Calculations on the etch step (*Ge)3Ge(OH) + H2O(g) + NH3(g) → (*Ge)2Ge(OH)2 + *GeH + NH3(g) (H2O breaking the Ge-Ge back bond, with NH3 as the proton's relay) on Ge(111) surface with each topmost Ge atom bonded to one H atom (1.25 nm² supercell) with HSE06-D3(BJ)//r²SCAN+rVV10 with a ωB97M-V cluster correction (remark: not checked against measurements) yield an energy change on co-adsorbing the two unreacted molecules (negative means bound) of -0.82 eV, a relative energy of the separated products (separated reactants = 0) of 0.77 eV, a ΔE (separated reactants → adsorbed products) of 0.54 eV and an E_des of the gaseous product of 0.23 eV. With HSE06-D3(BJ)//r²SCAN+rVV10, we obtain for the etch step (*N)2(*NH)SiF + HF(g) + HF(g) → (*N)2SiF2 + *NH2 + HF(g) (HF breaking the Si-N back bond (to *NH), with a second HF as the proton's relay) on non-crystalline Si₃N₄ with surface concentrations [NH₂] = 4.3 nm⁻² and [NH] = 4.3 nm⁻² (at the silicon atom that originally has one 1.61 Å Si-F bond and 1.70, 1.78 and 1.82 Å Si-N bonds, losing the 1.70 Å bond, 1.16 nm² per cell) (remark: not checked against measurements; a proton is already shared or passed in the adsorbed state; one patch of a glass that a learned potential made; one site of one small amorphous model; the surface is metastable, as it has a lower form) an energy change on co-adsorbing the two unreacted molecules (negative means bound) of -1.65 eV. With ωB97M-V//r²SCAN+rVV10 with a CCSD(T) cluster correction, we obtain for the etch step (*O)2Si(OH)2 + HF(g) + NH3(g) → (*O)2SiF(OH) + H2O(g) + NH3(g) (HF replacing OH, with NH3 as the proton's relay) on amorphous SiO₂ slab with an areal density of 4.1 OH per nm² (initial first coordination shell of one Si: four O neighbors at 1.60, 1.63, 1.64, 1.64 Å, in-plane cell area 1.45 nm²) (remark: not checked against measurements; a proton is already shared or passed in the adsorbed state; one patch of a glass that a learned potential made; one site of one small amorphous model; the surface is metastable, as it has a lower form) a total co-adsorption energy of the two molecules in the initial state, negative for binding of -1.55 eV. Calculations on the etch step *Zr + *OH + HF(g) + NH3(g) → *Zr-F + H2O(g) + NH3(g) (HF turning OH into H2O, with NH3 as the proton's relay) on ZrO₂(001) (monoclinic phase), hydroxylated with 7.5 bridging OH/nm² (1.07 nm² supercell) with r²SCAN+rVV10 (remark: not checked against measurements) yield an energy change on co-adsorbing the two unreacted molecules (negative means bound) of -1.28 eV and a relative energy of the separated products (separated reactants = 0) of 0.30 eV. With ωB97M-V//r²SCAN+rVV10, we obtain for the etch step *Al + *OH + HF(g) + H2O(g) → *Al-F + H2O(g) + H2O(g) (HF turning OH into H2O, with H2O as the proton's relay) on hydroxylated Al₂O₃(0001) facet (alpha phase, bridge-site OH at 15.3 per nm²) (surface unit cell of 1.37 nm²) (remark: not checked against measurements) a total co-adsorption energy of the two molecules in the initial state, negative for binding of -1.22 eV and an energy of the separated products relative to the separated reactants, at the most favourable site found of -0.69 eV. Calculations on the etch step (*C)2(*CH)CH + HF(g) + HF(g) → (*C)2(*CH)CF + HF(g) + H2(g) (HF replacing H, with a second HF as the proton's relay) on H-terminated diamond(100)-(2×1), one H per dimer atom (1.01 nm² supercell) with rev-vdW-DF2//r²SCAN+rVV10 (remark: not checked against measurements) yield an energy change on co-adsorbing the two unreacted molecules (negative means bound) of -0.46 eV, a relative energy of the separated products (separated reactants = 0) of 0.62 eV, a ΔE (separated reactants → adsorbed products) of 0.23 eV and an energy required to desorb both gaseous products of 0.39 eV. Calculations on the etch step (*NH)(*O)SiF2 + HF(g) + NH3(g) → (*NH)SiF3 + *OH + NH3(g) (HF breaking the Si-O back bond, with NH3 as the proton's relay; once the site has reacted with 1 HF) on a-Si₂N₂O (1.7 NH₂ nm⁻², 3.4 OH nm⁻², 3.4 NH nm⁻²) (reacting Si with initial Si–F 1.58, 1.60 Å, Si–O 1.62 Å and Si–N 1.68 Å, 1.62 Å bond cleaved, 1.18 nm² supercell) with RPBE//r²SCAN+rVV10 (remark: not checked against measurements; a proton is already shared or passed in the adsorbed state; one patch of a glass that a learned potential made; one site of one small amorphous model; the surface is metastable, as it has a lower form) yield an energy change on co-adsorbing the two unreacted molecules (negative means bound) of -0.84 eV.